Al4Sb3As (space group P-43m), Ru on Al's site, an ordered alloy by HSE (remark: spin-orbit coupling matters here, and is left out; less sure for a partly filled d or f shell) -> donor level (1+/0) above Ev 0.40 eV, donor ionization energy (1+/0) 1.02 eV, acceptor ionization energy (0/1-) 1.07 eV, acceptor level (0/1-) below Ec 0.35 eV
an extra Ir atom in amorphous La2Hf2O7, mean over cells' lowest sites by r²SCAN (remark: not checked against measurements; a learned potential made the glass) -> triple donor level (3+/2+) above Ev 1.27 eV, double donor level (2+/1+) above Ev 1.57 eV, transition level (1+/1-) above Ev 2.36 eV
MgZn7Se8 (space group F-43m), Sn on Se's site, an ordered alloy, on the 16e site with 4 Zn neighbours at a mean 2.47 Å by HSE (remark: the host's gap may be too narrow) -> transition level (4+/1+) above Ev 0.48 eV, transition level (4+/1+) below Ec 2.01 eV, donor level (1+/0) above Ev 1.24 eV, donor ionization energy (1+/0) 1.25 eV, acceptor ionization energy (0/1-) 1.69 eV, acceptor level (0/1-) below Ec 0.81 eV
beta-silicon nitride (space group P6_3/m), pair made of a phosphorus dopant on a silicon site and a missing nitrogen atom, N site with 3 Si ligands, mean bond length 1.74 Å, net spin moment 0 μB when the charge is -2 and 1 μB when it is -3 by DD-r²SCAN (remark: it has rearranged away from the named sites) -> triple acceptor level (2-/3-) above Ev 4.43 eV, triple acceptor level (2-/3-) below Ec 2.52 eV
Fe interstitial in a-HfO2, lowest-energy site per supercell, averaged over supercells by PBEsol on r²SCAN geometries (remark: not checked against measurements; a learned potential made the glass; charge or spin leaves the guest in some cells) -> donor level (1+/0) above Ev 2.83 eV
Ga7AlAs8 (space group F-43m), Ru on Al's site, an ordered alloy by HSE (remark: spin-orbit coupling matters here, and is left out; less sure for a partly filled d or f shell) -> donor level (1+/0) above Ev 0.67 eV, donor ionization energy (1+/0) 0.81 eV, acceptor ionization energy (0/1-) 1.32 eV, acceptor level (0/1-) below Ec 0.16 eV
interstitial Zr impurity in hydrogenated silicon carbonitride dielectric (amorphous SiCN:H, [H] = 39 at.%), lowest-energy site per supercell, averaged over supercells by r²SCAN (remark: not checked against measurements; the glass is a bond-switching model) -> double donor level (2+/1+) above Ev 0.79 eV, donor level (1+/0) above Ev 1.24 eV
zinc-blende cadmium sulphide, rhenium dopant on a cadmium site by r²SCAN with HSE06 band edges (remark: spin-orbit coupling matters here, and is left out; less sure for a partly filled d or f shell) -> double donor level (2+/1+) above Ev 1.04 eV, double donor level (2+/1+) below Ec 1.06 eV
ordered Hf0.5Zr0.5O2 (space group Pc), iron dopant on a hafnium site, net magnetization 5 μB (q = -1), 4 μB (q = -2) by DD-r²SCAN -> double acceptor level (1-/2-) above Ev 3.87 eV, double acceptor level (1-/2-) below Ec 2.46 eV
wurtzite gallium nitride, pair made of an iron dopant on a gallium site and a missing gallium atom, net magnetization 2 μB (q = 0), 3 μB (q = -1) by HISS (remark: the spin is unsure; may be a broken-symmetry spin state; this method missed its lab check) -> acceptor ionization energy (0/1-) 1.85 eV, acceptor level (0/1-) below Ec 2.20 eV
tetragonal hafnia, cobalt at an interstitial site by r²SCAN with HSE06 band edges (remark: a lower state may be missing; less sure for a partly filled d or f shell; an unsure finite-size correction; the host's gap may be too narrow) -> transition level (7+/6+) above Ev 0.74 eV, transition level (7+/6+) below Ec 5.63 eV
ordered In0.75Al0.25As (space group P-43m), potassium dopant on an aluminum site, ordered phase of the alloy by HSE (remark: spin-orbit coupling matters here, and is left out; a charge may not be stable) -> donor level (1+/0) above Ev 0.11 eV, donor ionization energy (1+/0) 0.93 eV, acceptor ionization energy (0/1-) 0.52 eV, acceptor level (0/1-) below Ec 0.52 eV, double acceptor level (1-/2-) above Ev 0.63 eV, double acceptor level (1-/2-) below Ec 0.41 eV
wurtzite ZnO (space group P63mc), Pt on Zn's site, net spin 0 μB at charge 0 and 1 μB at charge -1, in a metastable form at charge 0 by DD-r²SCAN -> acceptor ionization energy (0/1-) 2.57 eV, acceptor level (0/1-) below Ec 0.78 eV
2H-MoTe2 (space group P63/mmc), Ag on Mo's site by r²SCAN+rVV10 with HSE06 band edges (remark: less sure for a partly filled d or f shell; a charge may not be stable) -> double acceptor level (1-/2-) above Ev 1.04 eV, double acceptor level (1-/2-) below Ec 0.15 eV
ordered GeSe0.75S0.25 (space group P-1), phosphorus dopant on a germanium site, at the 2i position of the ordered alloy, a site surrounded by 1 S and 2 Se atoms at 2.53 Å on average by r²SCAN+rVV10 with HSE06 band edges (remark: this method missed its lab check) -> transition level (1+/1-) above Ev 0.85 eV, transition level (1+/1-) below Ec 0.60 eV
free-standing single layer of 1T-PtSe2 with one adsorbed yttrium atom by HSE (remark: such values missed their lab check) -> double donor level (2+/1+) above Ev -0.25 eV, double donor level (2+/1+) below Ec 2.23 eV, charge-state transition energy E(+2/+1) on the absolute vacuum scale -6.39 eV
stibnite Sb2S3 (space group Pnma), Sc on Sb's site, on the 4c site with 5 S neighbours at a mean 2.70 Å by HSE (remark: less sure for a partly filled d or f shell) -> transition level (2+/0) above Ev 0.48 eV, transition level (2+/0) below Ec 1.35 eV, transition level (0/2-) above Ev 1.47 eV, transition level (0/2-) below Ec 0.36 eV
zinc-blende InSb (space group F-43m), Ba on In's site by DD-RSH-CAM + a hydrogenic model with r²SCAN's band mass (remark: an unsure finite-size correction; not converged with the cell's size; spin-orbit coupling matters here, and is left out; this method missed its lab check) -> donor level (1+/0) above Ev 0.44 eV, donor ionization energy (1+/0) 0.00 eV
theta-Al2O3 (space group C2/m), N on O's site next to interstitial H, in its lowest form at each charge by DD-r²SCAN (remark: the pair may not be bound; its two charges lie on unlike sites or axes; not checked against measurements) -> transition level (2+/0) above Ev 1.75 eV, pressure coefficient of the (+2/0) charge transition level with respect to the valence band edge -9 meV/GPa, pressure coefficient of the energy separation from the (+2/0) level up to the CBM 54 meV/GPa
α-quartz germania (space group P3_121), magnesium dopant on a germanium site, total magnetization 4 μB (charge +2) and 3 μB (charge +1), defect in a metastable atomic configuration at charges +2 and +1 by HISS (remark: the same atoms are lower as another defect; this method missed its lab check) -> double donor level (2+/1+) above Ev 1.25 eV, double donor level (2+/1+) below Ec 5.66 eV
ordered Mg0.75Cd0.25Te (space group P-43m), titanium dopant on a magnesium site, ordered phase of the alloy by G₀W₀@r²SCAN + r²SCAN+rVV10 relaxation energies (remark: spin-orbit coupling matters here, and is left out; less sure for a partly filled d or f shell; the host's gap may be too narrow; a doubtful quasiparticle; not converged with the cell's size; not checked against measurements) -> double donor level (2+/1+) above Ev 0.93 eV
Si2N2O (space group Cmc21), N on O's site next to a vacancy of O, in its lowest form at each charge by DD-r²SCAN (remark: not checked against measurements) -> acceptor ionization energy (0/1-) 3.06 eV, pressure coefficient of the (0/-1) charge transition level with respect to the valence band edge 5 meV/GPa, pressure coefficient of the energy separation from the (0/-1) level up to the CBM 58 meV/GPa
Ge4SeS3 (space group P-1), P on Ge's site, an ordered alloy, on the 2i site with 2 S + 1 Se neighbours at a mean 2.47 Å by HSE (remark: this method missed its lab check) -> transition level (1+/1-) above Ev 1.04 eV, transition level (1+/1-) below Ec 0.59 eV
monoclinic As2Se3 (space group P21/c), Ni on As's site, on the 4e site with 3 Se neighbours at a mean 2.42 Å by r²SCAN+rVV10 with HSE06 band edges (remark: less sure for a partly filled d or f shell; a charge may not be stable; this method missed its lab check) -> transition level (1-/3-) above Ev 1.90 eV, transition level (1-/3-) below Ec 0.10 eV